When Cr3NiN (P-4m2) (on the lattice of Cr3PtN) is calculated with PBEsol, the avg. NN distance r$_{NN}$ is 2.047 Å and the average nearest-neighbor distance at the 12-coordinate Ni site is 2.695 Å.
When CoRuCu$_{10}$ (Cm) (chemically ordered, Cm) is calculated with HSEsol, the density of electronic states g(E) within roughly 0.4 eV on either side of the Fermi level is 0.327 states/eV per atom, the spin polarization ratio near the Fermi energy is -14.97 % and the maximum site-projected spin moment is 2.271 μ_B.
When PbZrO$_3$ (R$\bar{3}$c) (under +4.5% shear between [1$\bar{1}$00] and [0001]) is calculated with LDA (remark: doubtful), the reciprocal of the direction-averaged inverse hole effective mass is 0.780 mₑ.
When TiBrI$_2$ (Ama2) (uniaxially strained by +3% along [010]) is calculated with r²SCAN+D3(BJ), the density of electronic states g(E) within roughly 0.2 eV on either side of the Fermi level is 0.601 states/eV per atom, the spin polarization ratio near the Fermi energy is 99.79 %, the maximum site-projected spin moment is 0.927 μ_B, the E$_{strained}$ − E$_{unstrained}$ is 1.716 meV/atom and the uniaxial stress (tension positive) is 0.479 GPa.